Calculated properties

When a Cl atom (in Cl3Zr; bonded to Zr, and to Hf of the surface) of the adsorbed product of the step O-H* + ZrCl4 → O-ZrCl3* + HCl on amorphous HfO2 with 6.7 OH per nm² (coverage 0.84 per nm²) is calculated with PBEsol ΔSCF on r2SCAN+rVV10 geometries (remark: its lab check passed, but had no case like this; one small patch, and a learned potential made the glass; the product may have lower forms), the core-level Cl 2p3/2 binding energy (from the vacuum level of the adsorbate-free surface, calibrated to one measured line) is 203.16 eV. We ran HSE06 on r2SCAN+rVV10 geometries on Si:Hf0.5Zr0.5O2, tetragonal P42/nmc, 3.12% cation-site substitution with 3.12% O-site vacancies that are not charge-compensated (stress-free, one quasi-random Zr16Hf15SiO62 cell) (remark: not checked against measurements) and found that its highest filled level relative to the polar Pca21 phase's (aligned at the anions) is 0.38 eV and its lowest empty level relative to the polar Pca21 phase's (aligned at the anions) is -0.15 eV. When HCHO* → HCO* + H* on Ru(0001) precovered with 2.9 CH2CHCH2/nm² (1.02 nm² cell) is calculated with harmonic transition-state theory on RPBE//rev-vdW-DF2, the log10 of the forward rate constant in s⁻¹ (200 °C) is 11.9, the log10 of the forward rate constant in s⁻¹ (300 °C) is 12.2 and the log10 of the forward rate constant in s⁻¹ (400 °C) is 12.3. When substitutional Ni replacing one N atom at a depth of 2.1 Å beneath the TiN(100) surface is calculated with rev-vdW-DF2, the height of Ni above the clean surface's top atoms is -1.95 Å, the displacement of Ni from the lattice site is 0.20 Å, the distance from Ni to the nearest Ti is 2.18 Å, the Bader charge of Ni is -1.18 e and the largest displacement of a host atom is 0.41 Å. When Al(C2H5)2(acac)* on Al-terminated NiAl(100) (acac: acetylacetonate) is calculated with rev-vdW-DF2 (remark: this method missed its lab check on binding energies), the harmonic free energy of adsorption at 10 Pa (200 °C) is -1.64 eV, the harmonic free energy of adsorption at 10 Pa (300 °C) is -1.31 eV and the harmonic free energy of adsorption at 10 Pa (400 °C) is -0.98 eV. When Cu grain-boundary diffusion in the Σ = 11 (113)[1-10] symmetric tilt GB of FCC Rh is calculated with DFT-PBEsol (remark: the same calculation in r2SCAN missed its lab check), the activation energy including any defect formation (along [1-10]) is 2.68 eV, the activation energy including any defect formation (along [33-2]) is 3.37 eV, the activation energy in the easiest direction minus the bulk's is -1.10 eV and the activation energy in the easiest direction minus the bulk's, plus the segregation energy is -1.25 eV. When an O atom (bonded to 1 In and 3 Zn; 3.71 Å from the defect) at interstitial H (charge -1; as a hydroxyl; nearest metals Zn at 2.3 Å, Zn at 2.5 Å, Zn at 2.7 Å, In at 2.7 Å and In at 2.7 Å) in amorphous In-Zn-O with In:Zn = 1:3 is calculated with DFT-r2SCAN (remark: such values missed their lab check; a learned potential made the glass; it may ionize in a larger cell; metals trap two of the electrons, and in HSE06 such forms are almost never as stable as charge +1), the quadrupole coupling C_Q of ¹⁷O is 1.35 MHz and the field-gradient asymmetry η is 0.51. We ran LC-ωPBE-D3(BJ)/SMD//B3LYP-D4 on the aqueous oxidation of the Si-Si bond of SiF-Si at a corner of a ten-atom cage cut from silicon and capped with H, as on a (111) face (a cluster model of silicon) by H2SO5 (3 further explicit waters, etchant at 1 mol/L, its parts already together, one-step oxidation) (remark: this method missed its lab check; the change with temperature is unreliable) and found that its log10 of the Eyring rate per bond in s⁻¹ (80 °C, 1 mol/L of preassociated etchant) is -7.7 and its log10 of the Eyring rate per bond in s⁻¹ (130 °C, 1 mol/L of preassociated etchant) is -6.4. We ran PBEsol ΔSCF on r2SCAN+rVV10 geometries on a surface N atom (bonded to 2 Si, and to C of the adsorbate; 0.3 Å below the adsorbate-free surface's top heavy atom) beside intact adsorbed Ru(EtCp)2 on bare (0001) β-Si3N4 (coverage 0.67 per nm²) (remark: its lab check passed, but had no case like this; the surface is metastable, as it has a lower form; partly dissociated, with a bond stretched by over 18%) and found that its core-level N 1s binding energy (from the vacuum level of the adsorbate-free surface, calibrated to one measured line) is 403.03 eV and its core-level N 1s binding-energy shift (relative to the substrate's own line) is 0.22 eV. When the reaction Si-O + H2S → Si-SH + H-O of one molecule with one Si-O bond in amorphous SiO2 containing one OH for every six silicon atoms (simulated as Si36O75H6) (at one 1.61 Å bond picked for a low transition state, with the attacked Si bonded to 4 O, and the leaving O to 2 Si at an angle of 140° to the bond) is calculated with r2SCAN+rVV10 (remark: the glass is a bond-switching model), the calculated gap of the cell at Γ (before the molecule comes) is 6.28 eV, the calculated gap of the cell at Γ (with the molecule beside it, before it reacts) is 4.74 eV and the calculated gap of the cell at Γ (in the product) is 5.22 eV. We ran PBEsol + non-self-consistent spin-orbit coupling on rescaled r2SCAN geometries on a free-standing 0.65 nm diameter [10-10] nanowire of Pt2Al3 (space group P-3m1) (15 atoms per repeat, as Al9Pt6, 300 K, current along the wire) (remark: not checked against measurements; partly reconstructed from the ideal cut) and found that its ballistic conductance is 2.38 G₀, its ballistic conductance per cross-sectional area is 0.565 ×10¹⁵ S/m², its ratio to the bulk's ballistic conductance per area is 1.19 and its ratio to the bulk's conductivity (at the same constant relaxation time) is 0.578. When the etch step (*O)3Si(CH3) + Cl(g) → (*O)3Si(CH2•) + HCl(g) (Cl• taking H) on (101)-oriented α-cristobalite SiO2 with 4.9 single surface silanol groups per square nanometer (1.63 nm² cell) is calculated with HSE06-D3(BJ)//r2SCAN+rVV10 with a CCSD(T) cluster correction (remark: not checked against measurements; the product is barely a minimum; without the halogen atom's spin-orbit coupling), the reaction energy (from the separated reactants to the adsorbed products, before desorption) is -0.10 eV. When Al(CH3)2Cl on CH3CH(CH3)O-covered, Al-terminated Al3Ti(110) (CH3CH(CH3)O coverage 3.6 nm⁻²) (1.4 nm² cell) is calculated with rev-vdW-DF2 (remark: this method missed its lab check on clean surfaces; the layer rearranges into a higher form than its reference, and a lower one may exist; an adsorbed state may be short-lived), the adsorption energy (negative if bound) is -0.94 eV. When the recoil ejection of Pt from the surface of bare Pt(111) slab (kick along the outward normal to the Pt atom, which has 9 Pt-Pt bonds to the surface and is outermost, 0.80 nm² cell at 0 K, one trajectory after a recoil of 7.781 eV) is calculated with r2SCAN molecular dynamics, the magnetic moment within the Pt's atomic spheres (at 204.23 fs) is 1.37 μB and the magnetic moment within the Pt's atomic spheres (at 270.23 fs) is 1.52 μB. When B3-type ZnS with Mg at 8.33% cation-site occupancy (stress-free, one quasi-random Zn44Mg4S48 cell) is calculated with r2SCAN+rVV10, the volume per cation site is 39.19 Å³. When the reaction TiCl4 → TiCl3* + Cl* (dissociative adsorption) on bare Cu2O(111) (1.24 nm² cell) is calculated with r2SCAN+rVV10 (remark: other bonds change too), the zero-point correction to the activation barrier (from the adsorbed state) is -0.02 eV, the zero-point correction to the transition-state energy (relative to the separated reactants) is -0.01 eV and the zero-point correction to the reaction energy (from the separated reactants to the product) is -0.01 eV. When the reaction SiH3CH3* → CH3* + SiH3* on Co/Si-terminated CoSi(100) precovered with 3.2 Me-amd per nm² (1.56 nm² cell, Me-amd: N,N'-dimethylacetamidinate) is calculated with optB88-vdW//rev-vdW-DF2 (remark: the same calculation in rev-vdW-DF2 missed its lab check on clean surfaces' barriers; the layer has a lower arrangement that the search missed), the reverse activation barrier from the separately adsorbed products is 1.53 eV and the energy of the transition state relative to the gas-phase reactant is 0.87 eV. We ran DFT-HSE06 on a Tc atom occupying an Al lattice site (TcAl) in alpha-aluminum(III) oxide (in its lowest form at each charge) (remark: the supercell may bias an open shell's anisotropy; not checked against measurements) and found that its slope of the formation energy with tensile biaxial strain in the (001) plane (charge +1, Fermi level at the valence band top) is -95 meV/% and its slope of the formation energy with tensile strain under uniaxial stress along [100] (charge +1, Fermi level at the valence band top) is -33 meV/%. We ran r2SCAN with a full core hole on an O atom (of a hydroxyl; neighbours Ga at 1.97 Å (which has 4 O), In at 2.21 Å (6 O), In at 2.42 Å (6 O); H at 0.995 Å; 1.0 Å from the defect) at interstitial H (charge +1; as a hydroxyl; nearest metals Ga at 2.3 Å, In at 2.6 Å, In at 2.6 Å, Ga at 2.7 Å and Ga at 2.7 Å) in amorphous In-Ga-O with In:Ga = 1:2 (remark: such values missed their lab check; a learned potential made the glass) and found that its shift of the onset of the O K-edge absorption (relative to the same atom without the defect) is 1.79 eV and its shift of the centroid of the O K-edge absorption (relative to the same atom without the defect) is 1.04 eV. We ran r2SCAN+rVV10//rev-vdW-DF2 on the loss of one F atom from adsorbed SiH2F2 to the Ir(100) surface, leaving SiH2F* and F* (remark: the same calculation in rev-vdW-DF2 missed its lab check; it probably has a faster way to split; only an estimate, as no saddle converged; a reactant or product has no intact minimum) and found that its energy of the transition state relative to the gas-phase reactant is -0.39 eV. We ran PBEsol on rescaled r2SCAN geometries on (111) cleavage of NbC (columbium carbide) (space group Fm-3m) (cut between atomic planes 1.29 Å apart, with C outermost on one side and Nb on the other) (remark: not checked against measurements; may be of another magnetic state) and found that its rigid work of separation (both faces together, unrelaxed) is 10.07 J/m² and its peak traction (in rigid separation, estimated at r2SCAN's peak opening) is 67.2 GPa. When Ca on Ga's site next to Ge on Ga's site in wurtzite GaN (space group P63mc) (charge +1, spin 1/2, about C1 symmetry, nucleus: Ge with 4 N at 1.83 to 1.89 Å, part of the defect, 4.92 Å from the atom with the most spin) is calculated with DD-PBE0 on HSE06 geometries (remark: the isotropic part lacks core polarization), the isotropic ⁷³Ge hyperfine coupling a is 0.13 MHz and the axial ⁷³Ge hyperfine coupling b (A∥ = a + 2b) is -0.02 MHz. When an O atom (bonded to 4 Zn; 2.88 Å from the defect) at interstitial H (charge -1; as H on metal; nearest metals Zn at 1.6 Å, Zn at 1.7 Å, Ga at 3.3 Å, Zn at 3.4 Å and Zn at 3.5 Å) in amorphous Ga-Zn-O with Ga:Zn = 1:5 is calculated with LAK on r2SCAN geometries (remark: such values missed their lab check; a learned potential made the glass; usually not the lowest form at this charge; includes a lasting rearrangement of the glass), the quadrupole coupling C_Q of ¹⁷O is 2.11 MHz. When the vacancy–Ca complex (VO–CaY) in cubic yttrium sesquioxide (space group Ia-3) (charge +1, on the Y site with 6 O at 2.28 Å, atom: Y with 5 O at 2.16 to 2.28 Å, 2.5 Å from the defect) is calculated with PBEsol ΔSCF on r2SCAN geometries (remark: such values missed their lab check, which had only other elements), the core-level Y 3d binding-energy shift (relative to the same site in the perfect crystal) is 0.42 eV and the core-level Y 3d binding-energy shift (relative to the mean over Y's sites in the perfect crystal) is 0.40 eV. We ran r2SCAN with HSE06 band edges on Ba on Si's site in ZrSiO4 (space group I41/amd) (in the growth that favours it most, with chemical potentials relative to the elements of -5.82 eV for Ba and -7.11 eV for Si) (remark: not converged with the cell's size; not checked against measurements) and found that its formation energy with Fermi level at valence band top (charge +3) is 4.93 eV, its formation energy with Fermi level at valence band top (charge +2) is 5.89 eV, its formation energy with Fermi level at valence band top (charge +1) is 6.79 eV, its formation energy with Fermi level at valence band top (charge 0) is 8.23 eV, its formation energy with Fermi level at valence band top (charge -2) is 13.96 eV and its formation energy with Fermi level in mid gap is 7.52 eV. We ran DFT-HSE06 on Pt on a lattice site (PtC) in diamond (carbon) (charge -2, spin 1, about C3v symmetry, nucleus: C with 4 C at 1.52 to 1.55 Å, 3.94 Å from the atom with the most spin, mean of 6 alike) (remark: the ground state is unsure) and found that its isotropic ¹³C hyperfine coupling a is 22.3 MHz, its axial ¹³C hyperfine coupling b (A∥ = a + 2b) is 1.53 MHz, its net spin on the atom (in its Voronoi cell) is 0.028 electrons, its net s spin on the atom (in its PAW sphere) is 0.006 electrons and its net p spin on the atom (in its PAW sphere) is 0.015 electrons. We ran LAK on r2SCAN geometries on an O atom (bonded to 1 In, 1 Ga and 1 Zn; 2.10 Å from the defect) at interstitial H (charge -1; as a hydroxyl; nearest metals Zn at 2.6 Å, Zn at 2.7 Å, Zn at 2.9 Å, Ga at 3.0 Å and In at 3.2 Å) in amorphous In-Ga-Zn oxide (In:Ga:Zn = 1:3:6) (remark: such values missed their lab check; a learned potential made the glass; it may ionize in a larger cell; metals trap two of the electrons, and in HSE06 such forms are almost never as stable as charge +1) and found that its quadrupole coupling C_Q of ¹⁷O is 2.58 MHz. When the surface reaction MoI(ads) → Mo(ads) + I(ads) on Si-terminated Mo5Si3(110) is calculated with rev-vdW-DF2 (remark: this method puts whole depositions too far uphill), the reaction energy (each species adsorbed separately) is 0.61 eV. We ran LAK on r2SCAN geometries on a Ga atom (bonded to 5 O; 2.57 Å from the defect) at interstitial H (charge -1; as a hydroxyl; nearest metals Ga at 2.6 Å, Ga at 2.6 Å, Ga at 2.8 Å, Ga at 2.8 Å and In at 3.0 Å) in amorphous In-Ga-O with In:Ga = 1:5 (remark: such values missed their lab check; a learned potential made the glass; the structure isn't a minimum in HSE06; metals trap two of the electrons, and in HSE06 such forms are almost never as stable as charge +1; includes a lasting rearrangement of the glass) and found that its quadrupole coupling C_Q of ⁷¹Ga is 16.3 MHz. We ran DD-PBE0 on HSE06 geometries on the F–C complex (FC–CSi) in 4H-carborundum (4H polytype, charge +2, spin 1/2, on the hexagonal site of Si and the quasi-cubic site of C, about Cs symmetry, nucleus: Si with 4 C at 1.88 to 1.93 Å, 3.03 Å from the atom with the most spin, mean of 2 alike) and found that its net spin on the atom (in its Voronoi cell) is 0.017 electrons. We ran LAK with a full core hole on r2SCAN geometries on an O atom (neighbours Ga at 1.91 Å (which has 5 O), Ga at 1.92 Å (4 O), Ga at 1.96 Å (4 O); 2.16 Å from the defect) at an O vacancy (charge +2; the missing O was bonded to 3 Ga; nearest metals Ga at 1.9 Å, Ga at 2.4 Å, Ga at 2.7 Å, Ga at 3.0 Å and Ga at 3.2 Å) in amorphous Ga2O3 (remark: such values missed their lab check; a learned potential made the glass) and found that its shift of the onset of the O K-edge absorption (relative to the same atom without the defect) is 0.27 eV and its shift of the centroid of the O K-edge absorption (relative to the same atom without the defect) is 0.01 eV. We ran DFT-r2SCAN on a free-standing 0.58 nm diameter [2-1-10] nanowire of Ta2N (space group P-3m1) (6 atoms per repeat, as Ta4N2) (remark: magnetic here, unlike the bulk, perhaps spuriously) and found that its density of states at the Fermi level is 0.429 states/(eV atom).